Calculated properties

DSH predicts that ScAl2B2N5 (space group Imm2) (using the GaAl2B2N5 cell parameters) has a theoretical smallest direct gap of 3.921 eV.
GAM gives ZrNi3B (space group Pm-3m) a lowest optical phonon at the zone centre (negative if imaginary) of -84.82 cm⁻¹.